Simulation summary

| formula | system | functional | remark | harmonic wavenumber [cm-1] |
|---|---|---|---|---|
| α-cristobalite SiO2(101) with 4.9 single silanols per nm² | band of the O-H stretch of OH bonded to Si (one mode per cell) at the reacting site after the step Hf-O-H* + ZrCl4 → Hf-O-ZrCl3* + HCl (earlier: HfCl4 binds at O-H and loses Cl as HCl, then H2O replaces the grafted group's Cl with OH, releasing HCl (three times)), 1.6 nm² cell | GGA-PBEsol | such values missed their lab check in r2SCAN+rVV10; the product may have lower forms | 3652 |
| H/Si(110) (H-capped everywhere but the reacting site) | band of the Si-H stretch of SiH bonded to three Si (the lower in wavenumber of 2 such; one mode per cell) at the reacting site after the step GaCl3(g) → GaCl2* + Cl* (at two bonded surface atoms (bare Si and bare Si)), 1.3 nm² cell | rev-vdW-DF2 | the product may have lower forms | 2054 |
| (0001) surface of β-Si3N4 bearing 6.0 NH2 and 6.0 NH per square nanometer | band of the antisymmetric Si-N stretch of NH bonded to two Si (one mode per cell) at the reacting site after the step N-H* + MoCl5 → N-MoCl4* + HCl, 1.5 nm² cell | r2SCAN+rVV10 | such values missed their lab check in r2SCAN+rVV10; other bonds also changed, which the equation doesn't show; the product may have lower forms; less sure, as it couples to atoms that were held | 937 |